First-principles data

orthorhombic CaMg(100) [Cmmm, no. 65], 5.9 Å thick film by MACE-MPA-0 (machine-learned potential) → surface energy 0.6 J m⁻²